Calculated properties

Formula, Space group, Case, Method, Remark, Result
"Ir(111), with a quarter layer of O in fcc hollows (2×2)", -, "C atom (bonded to 3 H and N; C-N 1.38 Å) of intact adsorbed SiMe3(NMe2), coverage 0.98 per nm²", RPBE ΔSCF on r2SCAN+rVV10 geometries, "its lab check passed, but had no case like this; at best metastable, as a reacted form is lower", Fermi-referenced C 1s XPS binding energy calibrated to a single measured peak 284.71 eV
amorphous HfO2 with 6.7 OH per nm², -, "reaction O-H* + HfCp(NMe2)3 → O-Hf(C5H5)(NMe2)2* + HNMe2 (HfCp(NMe2)3 = (cyclopentadienyl)tris(dimethylamido)hafnium) at a full inhibitor layer of (dimethylamino)trimethylsilane (bound by SiMe3(NMe2) + H* → SiC3H9* + C2H7N; 2.5 per nm²), 1.19 nm² cell", r2SCAN+rVV10, "a surface atom is drawn up, over an unknown barrier; an unconfirmed saddle; one patch of a glass that a learned potential made", transition-state Bader charge of the reacting O atom -1.32 e; transition-state Bader charge of the reacting H atom 0.57 e; transition-state Bader charge of the reacting Hf atom 2.43 e; transition-state Bader charge of the reacting N atom -1.22 e
the reaction Al(C2H5)(Cp)* → Al(C2H5)* + (Cp)* on Al/Co-terminated CoAl(110), -, -, rev-vdW-DF2, -, "Al-C separation at the saddle point for the dissociating bond 2.68 Å; ν_imag of the transition state (magnitude, slab frozen) 145 1/cm; net Bader charge of the adsorbate at the transition state 0.12 e; ZPE(TS) − ZPE(reactant state) -0.01 eV"
Mo (molybdenum), No. 229, "migration of the Br interstitial, exposed to HBr and H2 at 1 bar each, extrapolated from infinite dilution, ignoring compound formation", RPBE + harmonic transition-state theory on rescaled r2SCAN geometries and vibrations, "not checked against measurements; the small cell strains the interstitial, raising its energy; the small cell strains the saddle, raising its energy; rough, as the barrier is comparable to kT", log10 permeability in atoms/(m·s) at 100 °C -105.9; log10 permeability in atoms/(m·s) at 400 °C -51.4; log10 permeability in atoms/(m·s) at 800 °C -26.1
uncovered (111) face of CoSi2 with a terminal silicon–cobalt–silicon trilayer, -, "N atom (bonded to 3 Si of the surface) of adsorbed atomic N, θ = 0.91 nm⁻²", r2SCAN ΔSCF on r2SCAN+rVV10 geometries, "its lab check passed, but had no case like this; a bond of the surface opens", Fermi-referenced N 1s XPS binding energy calibrated to a single measured peak 396.52 eV
a-InGaZnO (In:Ga:Zn = 4:2:3), -, "O atom (bonded to 2 In and 2 Ga at 1.90 to 2.34 Å), pristine, quenched model 4", r2SCAN meta-GGA, such values missed their lab check; a learned potential made the glass, NQCC C_Q for ¹⁷O 3.46 MHz; asymmetry parameter of the nuclear quadrupole interaction 0.34
electron ionization of gaseous Ir(NH2)3 with neutral loss of Ir(NH2)2 to leave NH2⁺ and 2 free electrons, -, -, r2SCAN-D4//ωB97X-D3(BJ), "not checked against measurements; includes a large, rough spin-orbit shift", reaction threshold energy from thermochemistry at 0 K 14.49 eV
bare Ru(0001) slab, -, "reaction SiMe3(OMe) → SiMe3* + OMe* (SiMe3(OMe) = methoxytrimethylsilane), lateral cell area 1.01 nm², under 10 Pa of gas", transition-state theory on r2SCAN+rVV10, "this method missed its lab check on sticking probabilities; from a constrained structure, not a true saddle; with estimated vibrations", "log10 of the forward prefactor in s⁻¹ at 250 °C, with the adsorbed state as the initial state 12.5; log10 of the surface reaction rate constant relative to the adsorbed state, k in s⁻¹, T = 250 °C 5.8"
Re_Mo with adjacent adsorbed H in monolayer 2H-MoTe2 without substrate, -, -, rev-vdW-DF2, the same atoms are lower as another defect; not checked against measurements, "formation energy when neutral (from hcp Re, H2 gas and bcc Mo) 2.94 eV"
ordered Hf0.5Zr0.5O2, No. 7, "O_i–Si_Hf complex, polar orthorhombic phase, Hf and Zr in alternate (001) planes, charge +2, on the O site with 2 Hf at 2.13 to 2.25 Å and 2 Zr at 2.13 to 2.26 Å, atom: O with 1 O at 1.48 Å, 1 Hf at 2.06 Å and 1 Zr at 2.21 Å, part of the defect", PBEsol ΔSCF on r2SCAN geometries, such values missed their lab check, ΔEB(O 1s) relative to the perfect-crystal O site average 2.53 eV
dissociative electron capture by Ir(OAc)3 in the gas phase giving Ir(OAc)2 + OAc⁻, -, -, B2GP-PLYP-D3(BJ)//ωB97X-D3(BJ), not checked against measurements, reaction threshold energy from thermochemistry at 0 K 0.20 eV
"In2O3 (cubic, Ia-3) with a substitutional H content of 9.5×10²⁰/cm³ (2.08% of O lattice sites)", -, "neutral dopants on a regular lattice, r2SCAN cell of the dopant-free crystal, SOC off", TASK on r2SCAN geometries, not checked against measurements, computed forbidden energy gap of the dopant-free host 2.672 eV
the reaction CH2NH* → CH2* + NH* on Al/Rh-terminated RhAl(110), -, -, RPBE//rev-vdW-DF2, not checked against measurements, reaction energy with each species adsorbed separately 0.05 eV
a-InGaZnO (In:Ga:Zn = 1:4:1), -, "Ga atom (bonded to 4 O; 3.54 Å from the defect) at an O vacancy holding one H (charge -1; as H on metal; the missing O was bonded to 3 Ga; nearest metals Ga at 1.5 Å, Ga at 1.6 Å, Ga at 2.1 Å, Ga at 2.7 Å and Ga at 3.4 Å)", HSE06 on r2SCAN geometries, "such values missed their lab check; a learned potential made the glass; metals trap two of the electrons, and in HSE06 such forms are almost never as stable as charge +1", C_Q(⁷¹Ga) 17.6 MHz
gaseous Co(CO)4, -, name: tetracarbonylcobalt, ωB97M-V without VV10//ωB97X-D3(BJ), not checked against measurements, rotationally averaged electronic polarisability in the static limit 13.4 Å³
cation-codoped polar orthorhombic ZrO2 containing In (6.25% of cation sites) and Nb (6.25% of cation sites), -, "fully relaxed, single Zr28In2Nb2O64 SQS", HSE06 hybrid DFT, not checked against measurements, a-axis lattice constant 5.274 Å; b-axis lattice parameter 5.048 Å; lattice constant c 5.082 Å